First-principles data

Cd₃Ni₂Sc₂ (space group Cmmm) by anisotropic Eliashberg theory in r2SCAN => superconducting transition temperature from anisotropic Eliashberg theory in r2SCAN, including any correction for spin-orbit coupling 0.2 K
La₃Pd₄ (space group R3̄) by r2SCAN with the coupling to phonons => Sommerfeld coefficient γ (r2SCAN, SOC-corrected where applicable) 15.03 mJ/(mol K²)
Cl₄ErLi (space group P2/c) by PBEsol, with HSE06's band energies => momentum relaxation time τm of electrons 4 fs, electron mobility μe along the most favorable axis, from full electron–phonon matrix elements 6 cm² V⁻¹ s⁻¹, absolute value of the Seebeck coefficient S at n = 10¹⁸ cm⁻³ (n-type, same model) 560 μV K⁻¹, DOS effective mass m*d of electrons with HSE06 band energies 2.38 m0, product of the electron mobility and the 3/2 power of the relative DOS effective mass 15 cm² V⁻¹ s⁻¹
InGaF6 (space group R-3) by r2SCAN+U => modulus of rigidity (G) 33 GPa, Young modulus 73 GPa
Al₂O₅Sr₂ (space group Pbca) by HSE06 => electronic dielectric constant 2.94, frequency of the softest optical mode at the Brillouin-zone center 63 cm⁻¹, highest Γ-point phonon frequency including LO–TO splitting 869 cm⁻¹
Au₄BiMg₅ (space group P4/mmm) by PBEsol => atomic volume 19.1 Å³ per atom
Fe₃GaSi₂ (space group P4/mmm) by r2SCAN => ρ 7.65 g/cc, cohesion energy 4.51 eV/atom, DOS at EF 0.386 per eV per atom
beta-silver vanadium trioxide (space group Cm) by r2SCAN+rVV10 => net magnetic moment μ 0.00 Bohr magnetons per atom
HfSeTa (space group P4/nmm) by r2SCAN+rVV10 => formation energy from the elements -0.87 eV/atom
NiCuAl (space group Cmcm), (001) surface, no spin by r2SCAN => work function Φ 4.78 eV
MgHgZn2Se4 (space group I-42m) by r2SCAN => atomic volume 25.1 Å³ per atom
titanite-type AlCaO₅Ta by r2SCAN => ρ 5.41 g/cc, signed distance to the hull of all other phases (positive above) 6 meV/atom, cohesion energy 6.80 eV/atom
Gd₂O₉W₂ (space group P2₁/c) by HSE06 => calculated band gap Eg 4.74 eV
Hg₄Na₃Tl₂ (space group Cccm) by r2SCAN => atomic volume 25.5 Å³ per atom
SbScTe₃ (space group R3m) by HSE06 => calculated band gap Eg 0.93 eV
DyNO₄ (space group Aem2), (100)-oriented surface by r2SCAN => E_surf 0.03 J/m²
Ir₃La₃Si₂ (space group Pnma) by r2SCAN => formation energy from the elements -1.01 eV/atom
CaLaN₄ (space group P4/mmm) by r2SCAN => largest site-resolved magnetic moment 0.19 μ_B, saturation magnetization 0.00 T, absolute spin polarisation at the Fermi level 0.00 %, energy by which FM order is favored over the best competing order -8 meV per magnetic atom
Al₄CoCu₃ (space group P4/mmm) by r2SCAN => formation energy from the elements -0.30 eV/atom
Ba₃Nb₂O₉Sr (space group P6₃/m), (0001)-oriented surface by r2SCAN => E_surf 0.85 J/m²
CdCu₂PbSTe₃ (space group Cm), (001)-oriented surface by r2SCAN+rVV10 => E_surf 0.44 J/m²
GaPdY (space group Pnma) by G₀W₀@HSE06 with spin-orbit coupling => signed inversion gap at the G0W0 level (negative when bands are inverted) -1.16 eV, class margin from G₀W₀ quasiparticle energies 1.16 eV
Ag₂GeHgS₄ (space group Pc) by r2SCAN => EPC constant λ at a p-type doping level of 0.05 holes/atom (r2SCAN) 0.318, r2SCAN logarithmically averaged phonon energy ħω_log at a doping of 0.05 holes per atom 7.9 meV, r2SCAN superconducting transition temperature from anisotropic theory with 0.05 holes per atom 0.0 K, r2SCAN Tc for p-type doping of 0.05 holes per atom 0.0 K
ordered Hf₀.₈Zr₀.₂C (space group I4/m) by r2SCAN, from the optical spectrum => plasma frequency of the conduction electrons 3.58 eV